Calculations on the tantalum nickel telluride TaNiTe (P21/m, monoclinic) with r2SCAN+rVV10 yield a mean atomic volume of 19.7 Å^3/atom. Calculations on Ti3Ta5Ru8 intermetallic (Pm-3m, cubic) with PBE yield a density ρ of 12.45 g cm⁻³, an E_hull (compound itself excluded from the hull) of 9 meV per atom, a cohesive energy per atom of 7.38 eV per atom and a density of states at the Fermi level of 1.17 per eV per atom. Calculations on LiVMoO6 (Cm) with r2SCAN+rVV10 yield a calculated Eg of 3.05 eV. With r2SCAN+rVV10, we obtain for Br7SY3 (P3m1, trigonal) a mean atomic volume of 32.4 Å^3/atom. With LDA, we obtain for LiNdPb6 (Fm-3m) a mean atomic volume of 27.1 Å^3/atom. Calculations on the actinium scandium antimonide AcScSb (I4/mmm, tetragonal) (element: F) with r2SCAN+rVV10 yield an abs(ΔV)/number of F atoms inserted of 4.0 Å³. Calculations on Cl10Mn7S2 (P-3m1, trigonal) with r2SCAN+U+rVV10 (remark: the magnetic order is undecided) yield an energy of the lowest non-ferromagnetic order relative to the ferromagnetic state of -19 meV per magnetic atom. With r2SCAN+rVV10, we obtain for Ge2O6Si (Pmc21, orthorhombic) a density ρ of 4.74 g cm⁻³ and a cohesive energy per atom of 5.50 eV per atom. With r2SCAN, we obtain for the magnesium iron titanium oxide Mg3Fe3Ti2O12 (P1, triclinic) a net magnetization of 0.60 Bohr magnetons per atom. With r2SCAN+U, we obtain for the iron palladium fluoride FePdF6 (P-1, triclinic) a density ρ of 4.55 g cm⁻³. With r2SCAN, we obtain for Na3Li6Ba2Mg2 (P6/mmm) an E_f of 0.09 eV per atom. Calculations on the vanadium beryllium germanide VBeGe (P63/mmc, hexagonal) with r2SCAN yield a shear modulus of elasticity of 88.7 GPa and a tensile modulus of 217 GPa.